Calculated properties

SnGe₂Se₃ in C2/m, +2.25% isotropic strain within the (010) plane
functional: GGA-PBE
calculated band-gap energy: 0.00 eV

ordered Sc₀.₆In₀.₂Al₀.₂N in Cm
functional: WC
calculated Eg^dir: 1.670 eV